Simulation summary

Within PBE+D3(BJ), a neutral S vacancy (site 3 of 7) in HfSn3S7Se [P3m1] (36-atom cell) is found to have a mean radial shift ⟨Δr⟩ of the defect's first neighbours (negative if inward) of 0.050 Å and a maximum host-atom displacement of 0.660 Å. The v_{Ga}[0] defect in trigonal GaAlN2 [P3m1] (36 atoms/cell) was studied in PBEsol, where its mean radial shift ⟨Δr⟩ of the defect's first neighbours (negative if inward) equals 0.169 Å and its maximum host-atom displacement equals 0.190 Å. Within r2SCAN, a neutral O vacancy (site 2 of 3) in NbTi3O8 [Cmmm] (24-atom cell) is found to have a mean radial shift ⟨Δr⟩ of the defect's first neighbours (negative if inward) of 0.346 Å and a maximum host-atom displacement of 0.403 Å. The v_{O}[0] defect (3-fold site) in rhombohedral InGaAl2O6 [R3] (40 atoms/cell) was studied in PBE, where its mean radial shift ⟨Δr⟩ of the defect's first neighbours (negative if inward) equals -0.047 Å and its maximum host-atom displacement equals 0.482 Å. Within PBE, a neutral Ga vacancy (site 2 of 4) in Ga4Al4As3Sb5 [P1] (32-atom cell) is found to have a mean radial shift ⟨Δr⟩ of the defect's first neighbours (negative if inward) of -0.224 Å and a maximum host-atom displacement of 0.538 Å. The v_{S}[0] defect (site 2 of 4) in orthorhombic NbMo3S8 [Pmm2] (24 atoms/cell) was studied in r2SCAN+D3(BJ), where its mean radial shift ⟨Δr⟩ of the defect's first neighbours (negative if inward) equals -0.019 Å and its maximum host-atom displacement equals 0.054 Å. Within PBE, the v_{Al}[0] defect (site 3 of 4) in rhombohedral Al4As3Sb [R3m] (32 atoms/cell) is found to have a mean radial shift ⟨Δr⟩ of the defect's first neighbours (negative if inward) of -0.258 Å and a maximum host-atom displacement of 0.320 Å. Within PBE+D3(BJ), the S_{Sn}[0] defect in trigonal TiSn2S6 [P-3m1] (36 atoms/cell) is found to have a mean radial shift ⟨Δr⟩ of the defect's first neighbours (negative if inward) of -0.102 Å.